First-principles data

1. CrCo5 (C2/m): MEAM (force field) shear modulus (Hill average) 71.47 GPa, Young's modulus (Hill average) 191.2 GPa, Poisson's ratio (Hill average) 0.338, longitudinal speed of sound in a polycrystal 5.805 km/s, transverse speed of sound in a polycrystal 2.875 km/s, elastic Debye temperature 430.7 K
2. BaInSnH (P3m1): PET-OMat-S (machine-learned potential) shear modulus (Hill average) 22.89 GPa, Young's modulus (Hill average) 55.34 GPa, elastic constant C11 79.03 GPa, elastic constant C12 14.52 GPa, elastic constant C13 19.79 GPa, elastic constant C33 35.66 GPa
3. Fe₆Co₂Pd₃Ni (P4mm): EAM (force field) (remark: doubtful: it relaxed to a cell whose proportions differ from the given one's by over 8%) shear modulus (Hill average) 33.75 GPa, Young's modulus (Hill average) 93.82 GPa, elastic constant C11 212.6 GPa, elastic constant C12 128.0 GPa, elastic constant C13 159.4 GPa, elastic constant C33 150.9 GPa
4. La₄YSe₅ (I4/m): SevenNet-l3i5 (machine-learned potential) shear modulus (Hill average) 28.18 GPa, Young's modulus (Hill average) 75.01 GPa, elastic constant C11 156.3 GPa, elastic constant C12 44.94 GPa, elastic constant C13 20.64 GPa, elastic constant C33 179.9 GPa
5. Li₅CaZn₅Sn (Cm): PET-MAD-S 1.6 (machine-learned potential) shear modulus (Hill average) 12.80 GPa, Young's modulus (Hill average) 34.05 GPa, highest zone-centre vibration of the computed cell 399.4 cm⁻¹, Poisson's ratio (Hill average) 0.330, longitudinal speed of sound in a polycrystal 3.512 km/s, transverse speed of sound in a polycrystal 1.768 km/s
6. Hf₂MoIn (P4/mmm): PET-OMAD-S (machine-learned potential) shear modulus (Hill average) 48.89 GPa, Young's modulus (Hill average) 129.0 GPa, elastic constant C11 182.7 GPa, elastic constant C12 99.66 GPa, elastic constant C13 97.87 GPa, elastic constant C33 131.3 GPa
7. Sc2GaAlAs4 (Amm2): SevenNet-l3i5 (machine-learned potential) shear modulus (Hill average) 6.61 GPa, Young's modulus (Hill average) 19.03 GPa, highest zone-centre vibration of the computed cell 289.2 cm⁻¹, Poisson's ratio (Hill average) 0.439, longitudinal speed of sound in a polycrystal 4.004 km/s, transverse speed of sound in a polycrystal 1.319 km/s
8. In₃Ga₂ScN₆ (Pmm2): MACE-MPA-0 (machine-learned potential) shear modulus (Hill average) 54.14 GPa, Young's modulus (Hill average) 142.5 GPa, highest zone-centre vibration of the computed cell 621.2 cm⁻¹, energy of mixing from Ga5ScN6 and In5ScN6 in the Pmm2 structure 16.39 meV/atom, Poisson's ratio (Hill average) 0.316, longitudinal speed of sound in a polycrystal 5.828 km/s